Computed values

Task: estimate the DD-PBE0 on HSE06 geometries result for nickel at the zirconium position (NiZr) in monoclinic O$_2$Zr (charge 0, spin 1, about C1 symmetry, nucleus: Ni with 6 O at 1.86 to 2.18 Å, part of the defect and with the most spin) (remark: not checked against measurements; a lower, rearranged state exists).
Answer: eQV_zz/h for ⁶¹Ni -29.9 MHz

Task: estimate the HSE06 result for interstitial nickel (Ni$_\text{i}$) in α-Al$_2$O$_3$ (R-3c) (charge +3, spin 1/2, about Ci symmetry, nucleus: Ni with 6 O at 1.85 to 1.98 Å and 2 Al at 2.27 to 2.28 Å, part of the defect and with the most spin) (remark: not checked against measurements).
Answer: eQV_zz/h for ⁶¹Ni -48.9 MHz and η$_{EFG}$ 0.05